First-principles data

formula, space group, case, method, remark, result, measured
Hf2CSe MAX phase, -, ε_biax = +2.4% in the (0001) plane, r2SCAN meta-GGA, -, volume 16.3 Å³ per atom, -
CaAgAsS4, I-4, -, r2SCANh, -, calculated smallest direct gap 2.845 eV, -
In2Se, "Pnnm, #58", under 8 GPa, r2SCAN meta-GGA, -, lattice constant a 11.04 Å; lattice constant b 14.33 Å; lattice constant c 3.645 Å; density 7.110 g/cm³; mean distance to the nearest neighbour 2.719 Å; shortest distance from Se to its first shell of neighbours 2.691 Å, In2Se (phase not stated) at ambient pressure: density 6.17 g/cm³
Pb2GeMgTe4, "Cmmm, #65", -, SOGGA, -, volume 29.5 Å³ per atom, -
Al5Cu3Pt2, "P4/mmm, #123", under uniaxial strain of +1.2% in the [110] direction, r2SCAN meta-GGA, -, mean transverse strain -0.410 %, -
WLa2O6, "C2/m, #12", -, GGA-PBEsol, -, formation energy -3.09 eV per atom, WLa2O6 (phase not stated): formation enthalpy -2807 kJ/mol
MgZnTe2O8, P2, -, GGA-PBEsol, doubtful, calculated smallest direct gap 1.382 eV, -
1T-NbS2, "P-3m1, #164", -, DFT-LDA, doubtful: it includes the strain energy of another functional's geometry, formation energy -1.31 eV per atom, NbS2 (phase not stated): formation enthalpy -356 kJ/mol (298.15 K)
MnRu3Al2, P4/mmm, -, GGA-PBEsol, not the ground state, density 8.785 g/cm³; mean distance to the nearest neighbour 2.546 Å; lattice constant a 2.951 Å; lattice constant c 8.945 Å; mean distance from the Ru site to its first shell of neighbours 2.694 Å, -
Ti2FeS4, "F-43m, #216", "+3% equibiaxial strain in (111), other strain components zero", GGA-PBEsol, -, "density of states within about 0.4 eV of the Fermi level 0.970 states/eV per atom; largest spin moment on one atom 2.657 μB; mean in-plane stress, positive in tension 6.045 GPa", -
IrSi, "Pmmn, #59", -, GGA-PBEsol, -, calculated band gap 0.00 eV, -
Ag2TiN2, P-3m1, -, SevenNet-0 (machine-learned potential), -, formation energy -0.27 eV per atom, -
CuNiPt6, I4/mmm, -, MACE-MPA-0 (machine-learned potential), without LO-TO splitting, highest zone-center phonon 217 cm⁻¹, -
Mn2V2C3, "C2/m, #12", -, PET-OMat-S (machine-learned potential), without LO-TO splitting, highest zone-center phonon 736 cm⁻¹, -
Rh3Mn2In, "P4/mmm, #123", -, MACE-MPA-0 (machine-learned potential), -, volume 15.1 Å³ per atom, -
FeMnBaP2O8, "R3, #146", -, CHGNet 0.3.0 (machine-learned potential), not the ground state, shear modulus (Hill average) 20.21 GPa; Young's modulus (Hill average) 52.69 GPa; elastic constant C11 102.6 GPa; elastic constant C12 56.30 GPa; elastic constant C13 27.07 GPa; elastic constant C33 40.24 GPa, -
Pb2SnZnSe4, P4/mmm, -, PET-MAD-S 1.6 (machine-learned potential), -, bulk modulus 48 GPa, -
CdAu2GeS4, "Pmn21, #31", -, WC, -, electron effective mass 0.51 electron masses, -
C7H7BrO4, "P-1, #2", -, rVV10, without LO-TO splitting, highest zone-center phonon 3451 cm⁻¹, -
RbOsF6, R-3m, -, GGA-PBEsol, doubtful, hole mass (harmonic mean over directions) 7.041 m_e, -
CsRbK2Pt2Te4, C2, -, GLLB-SC, -, calculated band gap 1.71 eV, -
Sn2In6Ag2AuCu5, "Fmm2, #42", "+2.4% equibiaxial strain in (010), other strain components zero", r2SCAN meta-GGA, -, calculated band gap 0.00 eV, -
Al2ScLaO6, "P-3m1, #164", -, HSE06 hybrid DFT, -, calculated smallest direct gap 5.462 eV; median energy of the optical transitions 10.63 eV, -
Al3InSb2As2, "R3m, #160", ε_biax = -1.5% in the (0001) plane, MACE-MPA-0 (machine-learned potential), -, volume 27.2 Å³ per atom, -
Re4S2Te3Se3, "Pm, #6", -, r2SCAN meta-GGA, -, density of states within about 0.4 eV of the Fermi level 0.286 states/eV per atom, -
V2Lu, "P6/mmm, #191", -, SevenNet-l3i5 (machine-learned potential), -, formation energy 0.43 eV per atom, -
V5C4N, "R-3m, #166", -, GGA-PBEsol, -, volume 8.7 Å³ per atom, -
CaSnN2, Pmmn, -, GGA-PBEsol, -, lowest optical phonon at the zone centre (negative if imaginary) 59.71 cm⁻¹, -
MnSc3Mg2S8, "R-3m, #166", -, PBEsol+DMFT, -, largest lasting moment of a d shell in the paramagnet 3.846 μB; largest instantaneous moment of a d shell 3.984 μB, -
GaAl5P5As, P3m1, -, sX-LDA, -, calculated band gap 1.61 eV, -
InSeO3F, "P-1, #2", -, vdW-DF-cx, -, electron effective mass 0.77 electron masses, -
VAlO4, "Cmcm, #63", -, GGA-PBEsol, -, formation energy -2.60 eV per atom, -